Simulation summary

crystal; system; functional; remark; ¹¹⁵In NMR quadrupolar coupling parameter C_Q [MHz]; EFG tensor asymmetry
a-InGaZnO₄ (cooling rate 270 K/ps); "In atom (bonded to 6 O; 3.84 Å from the defect) at an O vacancy holding two H (charge +2; as one H on metal and a hydroxyl; the missing O was bonded to 2 In, 1 Ga and 1 Zn; nearest metals Ga at 1.7 Å, Zn at 2.2 Å, In at 2.3 Å, In at 2.3 Å and In at 3.7 Å)"; r²SCAN; "such values missed their lab check, which had only other elements; a learned potential made the glass; the sign means little, as η is near 1"; -155; 0.98